DFT results

Compound, Space group, System, Functional, Remark, Surface energy γ [J m-2], observed
Pt3Cu, R-3m, "(10-10) surface, 3.9 Å film", N12, doubtful: it includes the strain energy of another functional's geometry, 1.92, -
Al₃AsInSb₃, Cm, "(010) face, 6.5 Å slab", hybrid DFT (HSE06), -, 0.58, -
BrCuO₂Sr₂, R3̄m, "(112̄0) face, 6.0 Å slab", hybrid DFT (HSE06), -, 0.65, -
Ga₃In₂P₅, I4̄m2, "(100) face, 7.9 Å slab", vdW-DF3-opt2, doubtful: it includes the strain energy of another functional's geometry, 0.83, -
CdMg₂N₂, I4/mmm, "(110) face, 6.6 Å slab", r2SCAN+rVV10, -, 0.80, -
CaRuSn, P4/nmm, "(100) surface, 13.5 Å film", HISS, doubtful: it includes the strain energy of another functional's geometry, 1.31, -
Sn₃Y₅, I4/mcm, "(101) face, 13.5 Å slab", DFT (LDA), doubtful: it includes the strain energy of another functional's geometry, 1.14, -
BaGa₂Pd₂Y, P3̄m1, "(112̄0) face, 6.8 Å slab", PET-MAD-S 1.6 (machine-learned potential), -, 1.04, -
NPtV₃, C2/m, "(100) face, 17.6 Å slab", DFT (r2SCAN), -, 2.66, -
Cd₂SeTe, Pmn2₁, "(100) face, 8.9 Å slab", Stillinger-Weber (force field), -, 0.66, -
CdO, Pm-3n, "(001) surface, 11.4 Å film", DFT-PBEsol, -, 0.85, "CdO (Fm-3m): mean surface energy 0.5 J/m² (rough surface enthalpy from heat of dissolution of powder, heat of solution calorimetry)"
Ir₂PdY₄, R3̄m, "(101̄1) face, 8.2 Å slab", DFT (r2SCAN), -, 1.41, -
Mg3Pd, P63/mmc, "(11-20) surface, 4.6 Å film", EAM (force field), -, 0.44, -
CoAg3Al3, R3m, "(11-20) surface, 5.7 Å film", DFT (r2SCAN), -, 1.03, -
CrHfN₃Ti, P3m1, "(112̄0) face, 4.6 Å slab", DFT (r2SCAN), not the ground state; doubtful: it includes the strain energy of another functional's geometry, 2.80, -
Cu₃Ni, P4/mmm, "(110) face, 7.1 Å slab", r2SCAN+rVV10, -, 2.27, -
strontium metavanadate, C2/c, "(001) face, 5.6 Å slab", vdW-DF2, doubtful: it includes the strain energy of another functional's geometry, 0.44, -
Mo₂NbTi, Fm3̄m, "(110) face, 4.5 Å slab", DFT-PBEsol, -, 2.63, -
MgRu₅Y₆, Immm, "(001) face, 14.4 Å slab", r2SCAN+SOC, doubtful: it includes the strain energy of another functional's geometry, 1.66, -
RuSiTi, Pnma, "(010) face, 7.9 Å slab", DFT (r2SCAN), -, 2.64, -
Ag₂V₃, I4/mmm, "(110) face, 8.5 Å slab", MACE-MPA-0 (machine-learned potential), -, 1.51, -
Ti3Pt2PdZn2Al, Amm2, "(010) surface, 6.4 Å film", HISS, doubtful: it includes the strain energy of another functional's geometry, 2.31, -
CuF₆MgNa, P312, "(112̄0) face, 7.7 Å slab", SevenNet-l3i5 (machine-learned potential), -, 0.48, -
AlPd₅Zn₂, I4/mmm, "(100) face, 10.0 Å slab", DFT-PBEsol, -, 1.68, -